First-principles data

Compound  Symmetry  System  Theory  Remark  Result
rutile titanium dioxide  P4<sub>2</sub>/mnm  Mg interstitial (Mg<sub>i</sub>)  r2SCAN with HSE06 band edges  a lower state may be missing; a further charge may be stable  maximum stable charge state, q<sub>max</sub> 2 e; lowest stable charge state q 0.00 e
gas-phase ion-pair formation e⁻ + In(NHMe)3 → In(NHMe)2⁻ + NHMe⁺ (rearranged) + e⁻  -  -  PBE0-D3(BJ)//ωB97X-D3(BJ)  not checked against measurements  0 K thermochemical limit for the reaction 6.80 eV
wurtzite AlN with 8.33% Cr on the cation sublattice  -  stress-free, Al<sub>44</sub>Cr<sub>4</sub>N<sub>48</sub> SQS supercell, one configuration  r2SCAN+rVV10  -  volume per cation site 20.95 Å^3; axial ratio 1.585; mean u parameter 0.3844; net spin magnetization per simulation cell (FM initial moments) 12 Bohr magnetons
InGaZnO<sub>4</sub> (amorphous, low density, 4.75 g/cm³)  -  O atom (bonded to 2 Ga and 1 Zn; 3.56 Å from the defect) at an O vacancy holding one H (charge -1; as H on metal; the missing O was bonded to 2 In, 1 Ga and 1 Zn; nearest metals Ga at 1.7 Å, Zn at 2.6 Å, In at 2.6 Å, In at 3.0 Å and Zn at 3.4 Å)  r2SCAN  not checked against measurements; a learned potential made the glass; it may ionize in a larger cell; metals trap two of the electrons, and in HSE06 such forms are almost never as stable as charge +1; includes a lasting rearrangement of the glass; without the cell's charged background, about 0.2 eV higher per unit of positive charge; with the core hole its sign may differ  O 1s binding energy shift without final-state effects, relative to the O average in the defect-free film 0.05 eV; initial-state oxygen 1s core-electron binding energy minus that of the same atom without the defect -0.07 eV
the reaction CH3CH* + O* → CH3C* + OH* on Rh(211)  -  -  rev-vdW-DF2  not checked against measurements  reaction energy E<sub>rxn</sub>, non-interacting separate adsorbates -0.70 eV
amorphous indium zinc oxide with an atomic In:Zn ratio of 1:3  -  Zn atom (bonded to 4 O; 3.31 Å from the defect) at interstitial H (charge -1; as H on metal; nearest metals Zn at 1.7 Å, Zn at 1.7 Å, Zn at 2.9 Å, In at 2.9 Å and Zn at 3.1 Å)  r2SCAN  not checked against measurements; a learned potential made the glass; usually not the lowest form at this charge; without the cell's charged background, about 0.2 eV higher per unit of positive charge; with the core hole its sign may differ  Zn 1s binding energy shift without final-state effects, relative to the Zn average in the defect-free film -0.19 eV; initial-state zinc 1s core-electron binding energy minus that of the same atom without the defect -0.02 eV
Cu_Ti substitutional defect in amorphous TiSi  -  averaged over sites  r2SCAN  not checked against measurements; a learned potential made the glass; other atoms move most in some hops; sites were chosen for an easy hop of the host's atom  E<sub>m</sub> into a neighbouring V_Ti 0.16 eV
zinc blende gallium arsenide  F-43m  Si–H defect pair (Si<sub>As</sub>–H<sub>i</sub>), in the q = 0 charge state  r2SCAN  -  average Bader charge of 3 As atoms 4.4 Å from the defect center -0.67 e
cubic Sc2O3  Ia-3  N on O's site, in its lowest form at each charge  DD-r2SCAN  not checked against measurements  relaxation volume in charge state +2 with the Fermi level at the valence band maximum 5.2 Å^3; relaxation volume ΔV<sub>rel</sub> of the +2 charge state, Fermi energy at the conduction band edge 7.8 Å^3
rutile TiO2 with 4 Ge for Ti in 8 formula units  -  one quasi-random cell, stress-free  LDA  not checked against measurements  excess energy over the rutile end members, 0.5 TiO<sub>2</sub> + 0.5 GeO<sub>2</sub> 68.6 meV per formula unit
the reaction B2* → 2 B* on Si-terminated NiSi2(111)  -  -  optB88-vdW//rev-vdW-DF2  the same calculation in rev-vdW-DF2 missed its lab check  E<sub>TS</sub> − E<sub>IS</sub>, with the adsorbed reactant as initial state 1.68 eV
film of HfO<sub>2</sub> on SiO<sub>2</sub>-covered Si(001)  -  model's 13 Si atoms bonded to four O in the amorphous SiO2 on the channel's lower face in a stack  PBEsol on HSE06 geometries  atoms' shifts narrowly missed their lab check; one small model of the interface; the frozen core made Si's shifts 12% too large in test molecules; includes this model's interface dipole  mean initial-state Si 2p binding energy shift relative to the average in the Si interior 1.56 eV; lowest initial-state Si 2p BE shift with respect to the average line position in the Si interior 0.75 eV; initial-state Si 2p binding energy shift (maximum value, zero at the mean line inside the Si) 2.35 eV
perovskite KNbO3  -  (001) film at -2% biaxial strain, space group P4mm, pseudocubic axes a ≤ b, single domain at 0 K and fixed strain  LDA  the same calculation in r2SCAN+rVV10 missed its lab check; the cell is polar, so this may be a frozen ferroelectric's response  out-of-plane ε<sub>r</sub> between E = −1 and +1 MV/cm 18.6; through-thickness polarization induced by a 1 MV/cm field (polarity with the weaker response) 1.52 μC cm⁻²; ESD (1 MV/cm, field normal to film, stiffer sense) 0.76 J/cm³
TiN(001)/a-HfO<sub>2</sub>/TiN(001) stack with 5.2 extra O atoms per nm²  -  Ti atom (bonded to 5 N at 2.04 to 2.14 Å and 1 Cl at 2.42 Å; bonded to the added Cl; in the electrode's outer plane) at Cl on O's site (2.3 Å into the amorphous HfO2 from the electrode's outer plane) in a stack  r2SCAN ΔSCF  atoms' shifts narrowly missed their lab check; one small model of the interface; the stack has a lower, rebuilt form  Ti 2p core-level shift (CLS) referenced to the same atom in the defect-free cell -0.37 eV
monoclinic arsenic telluride  -  P atom occupying a Te lattice site (P<sub>Te</sub>), 4i Wyckoff site, 3 As neighbours, mean distance 2.80 Å  HSE06  this method missed its lab check  maximum stable charge state, q<sub>max</sub> 0.00 e; lowest stable charge state q -1 e
clean W(110) surface  -  surface W atom (bonded to 10 W, and to F and W of the adsorbate; level with the adsorbate-free surface's top heavy atom; one of 2 alike) beside the adsorbed product of the step WF6 → WF5* + F*, adsorbate coverage of 0.88 per nm²  RPBE ΔSCF on r2SCAN+rVV10 geometries  its lab check passed, but had no case like this; the product may have lower forms  W 4f7/2 XPS peak position on a Fermi-referenced binding-energy scale calibrated with one measured line 31.29 eV; binding energy offset of the tungsten 4f7/2 photoemission peak from the substrate's own peak -0.10 eV
Ru<sub>2</sub>Al<sub>3</sub>  I4/mmm  aluminum atoms randomly occupying ruthenium lattice sites, 12.0 defects per 100 lattice sites, i.e. 30% of the Ru sublattice  PBEsol  -  typical Ru–Ru NN distance 3.09 angstrom; typical d<sub>NN</sub>(Ru→Al) 2.52 angstrom; typical Al–Al NN distance 2.64 angstrom
h-BN  P63/mmc  interstitial Au, in the growth that favours it most, with chemical potentials relative to the elements of 0 eV for Au  r2SCAN+rVV10 with HSE06 band edges  a lower state may be missing; not checked against measurements  ΔE<sub>f</sub>(q = +1) with the Fermi energy at the VBM 1.94 eV; ΔE<sub>f</sub>(q = 0) with the Fermi energy at the VBM 5.11 eV; ΔE<sub>f</sub>(q = -1) with the Fermi energy at the VBM 8.59 eV; ΔE<sub>f</sub>(q = -2) with the Fermi energy at the VBM 14.48 eV; formation energy for E<sub>F</sub> in the middle of the band gap 4.70 eV
interstitial O atom at the (211) twin interface of WSi<sub>2</sub> (C11b)  -  one impurity atom per 0.85 nm²  r2SCAN  not checked against measurements  interstitial segregation energy from bulk WSi<sub>2</sub> at the lowest-energy segregation site (negative if exothermic) -2.28 eV
4H-SiC(000-1) passivated with hydrogen except at the sites involved  -  reaction H(g) + F* → HF(g) (abstraction by a radical) at a surface C atom, adsorbate on an adjacent C: H, cell area: 0.98 nm²  RPBE//r2SCAN+rVV10  not checked against measurements  reactant E<sub>ad</sub> (negative for exothermic adsorption) 0.06 eV; final-state energy with the by-product desorbed, referenced to the isolated reactants -1.76 eV; ΔE<sub>rxn</sub> from separated reactants to products still adsorbed on the surface -2.04 eV; gaseous product desorption energy 0.27 eV
bare Mo(110)  -  reaction [C4H4N]* + MoCl5 → Cl* + [C4H4N]MoCl4* at a full inhibitor layer of pyrrole (bound by pyrrole → C4H4N* + ½ H2; 4.6 per nm²), 1.54 nm² cell  r2SCAN+rVV10  not checked against measurements  final-state energy with products adsorbed, relative to reactants at infinite separation -1.75 eV
amorphous multicomponent oxide with In, Ga and Zn cations in a mole ratio of 3:1:2  -  Zn atom (neighbours O at 1.95, 1.97, 2.06 and 2.10 Å; nearest metal In at 2.94 Å; 4.24 Å from the defect) at interstitial H (charge 0; as H on metal; nearest metals Zn at 1.8 Å, In at 2.3 Å, In at 2.8 Å, Zn at 3.0 Å and Ga at 3.1 Å)  LAK on r2SCAN geometries  a learned potential made the glass; the structure isn't a minimum in HSE06; this form is never the stable one in HSE06  N<sub>s</sub>↑ − N<sub>s</sub>↓ in the atom's PAW sphere 0.002 electrons; spin-up minus spin-down p occupancy of the atom's PAW sphere 0.002 electrons; net spin of d character in the atom's projector augmented-wave sphere 0.003 electrons
interstitial N at the coincidence interface of Si-terminated NiSi2(111) with Ti-terminated TiN(111)  -  one solute atom per 0.88 nm², matched at 7:12 surface cells, rotated by 10.9°, TiN strained by -2.8% and -2.8%  RPBE  the same calculation in r2SCAN missed its lab check; an idealized interface, with no sites tried inside the TiN; the conductor would break within itself first  Rice-Wang change in work of separation per solute atom, solute on the NiSi<sub>2</sub> fracture surface (negative if embrittling) 1.30 eV
clean Co(0001) surface  -  etch step Cl2(g) → 2 Cl (each on 3 Co) (Cl2 breaking its Cl-Cl bond), 0.84 nm^2 surface supercell  r2SCAN+rVV10  -  difference in zero-point vibrational energy between the product and the separated reactants 0.03 eV
amorphous SiO<sub>2</sub> with 4.1×10¹⁴ OH/cm²  -  TiI4 adsorbed, simulation cell cross-section 1.45 nm²  r2SCAN+rVV10  not checked against measurements; one patch of a glass that a learned potential made; the slab has a lower form  energy of molecular adsorption, with negative values meaning bound -0.78 eV
gas-phase Ni(CH<sub>2</sub>CHCH<sub>2</sub>)<sub>2</sub> + SiH<sub>2</sub>Cl<sub>2</sub> ligand-exchange product complex before dissociation into Ni(CH<sub>2</sub>CHCH<sub>2</sub>)Cl and SiH<sub>2</sub>ClCH<sub>2</sub>CHCH<sub>2</sub>  -  multiplicity: singlet  r2SCAN-D4//ωB97X-D3(BJ)  not checked against measurements  enthalpy relative to the separated reactants at 298 K -29.5 kJ mol⁻¹
the aqueous oxidation of the Ge-Si bond of GeH2(SiH3)-SiH3 (a cluster model of SiGe) by peracetic acid  -  3 further explicit waters, etchant at 1 mol/L, one-step oxidation  ωB97M-V/C-PCM//B3LYP-D4  this method missed its lab check; ωB97M-V's barriers for Ge and SiGe are far above those from measured etch rates  Δ‡G at 25 °C (greatest increase from the reactants or any preceding local minimum) 125.3 kJ mol⁻¹; log10 of the reaction rate per bond in 1/s from the Eyring equation at 25 °C with 1 M etchant -9.2
reaction Co(CH2CHCH2)(CO)3(g) + 2/3 Si3H8(g) → CoSi2(s) + 1/2 C2H4(g) + C2H2(g) + 3 CO(g) + 19/6 H2(g)  -  -  rev-vdW-DF2  this method missed its lab check, putting depositions too far uphill  reaction energy (electronic) 2.99 eV; free energy change of the reaction at 200 °C, 1 bar of each gas -1.08 eV; free energy change of the reaction at 300 °C, 1 bar of each gas -1.82 eV; free energy change of the reaction at 400 °C, 1 bar of each gas -2.57 eV
elementary step Ti(NH<sub>2</sub>)(HF)F<sub>2</sub>* → Ti(NH<sub>2</sub>)F<sub>2</sub>* + HF* on TiN(100) with mixed N/Ti termination  -  -  RPBE//rev-vdW-DF2  freeing the products takes more than this barrier; a reactant or product has no intact minimum  E<sub>TS</sub> − E<sub>IS</sub>, with the adsorbed reactant as initial state 0.00 eV
Si(100)-(2×1), with one NH2 and one H on each dimer, and every NH2 on the same side of the row  -  recoil ejection of Si(NH2) from the surface, Si(NH<sub>2</sub>) group with 3 Si–Si bonds to the solid and its Si at 2.25 Å below the outermost atom, launched as a whole with 8.5 eV along the outward normal, 1.18 nm² surface cell, T = 0 K, single trajectory  r2SCAN molecular dynamics  -  peak restoring force on the Si(NH<sub>2</sub>) group 4.61 eV/Å; vertical displacement of Si(NH<sub>2</sub>) at maximum force 1.14 angstrom; polar angle of the Si(NH<sub>2</sub>) flight direction upon escape from the surface 50 degrees; in-plane translational energy of Si(NH<sub>2</sub>) on leaving the surface 0.56 eV; internal kinetic energy E<sub>kin</sub>,int of Si(NH<sub>2</sub>) on clearing the surface 0.17 eV; slab kinetic energy at the moment of Si(NH<sub>2</sub>) escape 0.66 eV
HCN_ads → CN_ads + H_ads on silicon-terminated TiSi<sub>2</sub>(111) with the C54 structure  -  -  harmonic transition-state theory on optB88-vdW//rev-vdW-DF2  the same calculation in rev-vdW-DF2 missed its lab check on barriers; the surface itself rearranges  common logarithm of the rate constant of the back reaction in s⁻¹ per site, at 300 °C and unit coverages 6.3
gaseous MoBr  -  name: molybdenum monobromide  PBE0-D3(BJ)//ωB97X-D3(BJ)  not checked against measurements; includes a large, rough spin-orbit shift  vertical ionization potential 8.12 eV; AIE 8.08 eV